| compound | space group | case | theory | result |
|---|---|---|---|---|
| (001)-oriented Ti₄Pd₄Zn surface | I4/mmm | 7.6 Å thin film | r²SCAN | electronic DOS in a window of about ±0.2 eV centered on the Fermi energy 1.043 states/eV per atom |
| SnSi₃C₂Ge₂ | Pm | - | r²SCAN | length of lattice vector a 6.281 Å; b-axis lattice constant 3.603 Å; c-axis length 12.00 Å |